BaAu2GeSe4 (space group I222), (010) surface, ending in 2 Se over BaAu2Ge, from the bulk band edges; r²SCAN+rVV10; electron affinity χ: 4.5 eV